First-principles data

Q: What does DFT-HSE06 give for AuNa3O in Pm-3m (+3% biaxial (001) strain at constant perpendicular cell length)?
A: The computed minimum direct band gap is 1.758 eV.

Task: estimate the DFT-HSE06 result for Sn2GeSi5 in P-42m.
Answer: computed minimum direct band gap 0.907 eV

Task: estimate the AK13 result for Au3As in Pm-3m.
Answer: computed minimum direct band gap 0.458 eV

Task: estimate the DFT-HSE06 result for VCsOBr3Cl in P1 (with the lattice vectors of RbVOBr3Cl).
Answer: computed minimum direct band gap 2.162 eV

Task: estimate the rMS-RPBEl result for Sc3O4Br in P4/mmm.
Answer: computed minimum direct band gap 2.248 eV

Task: estimate the SCAN result for cubic ZnSe (uniaxial [110] strain of -0.5%).
Answer: computed minimum direct band gap 1.839 eV
Measurements on unstrained ZnSe (sphalerite, F-43m) find a band gap of 2.58 eV (at Γ).

Q: What does HISS give for AlCdCuTe3 in Cm?
A: The computed minimum direct band gap is 1.895 eV.

Q: What does r2SCANh give for SnZnCu2S3Se in P1 (uniaxial [010] strain of -1%)?
A: The computed minimum direct band gap is 1.029 eV.

Q: What does HSE06+D3(BJ) give for Bi2Sb2SSeTe4 in Cm (uniaxial ε_[001] = +2%, ε_⊥ = 0)?
A: The computed minimum direct band gap is 0.764 eV.

Task: estimate the DD-RSH-CAM result for In2ScN3 in P3m1 ((0001) biaxial strain, ε = -2%).
Answer: computed minimum direct band gap 1.664 eV

Q: What does r2SCANh give for Ge2Si in P-3m1 ((0001) biaxial strain, ε = +0.75%)?
A: The computed minimum direct band gap is 1.104 eV.

Q: What does DD-RSH-CAM give for SnSe2 in I-42d (uniaxial ε_[110] = -4.5%, ε_⊥ = 0)?
A: The computed minimum direct band gap is 2.611 eV.
In experiments on unstrained SnSe2 (CdI2 type (C6), P-3m1), the smallest direct gap is 1.62 eV (direct transition, optical absorption).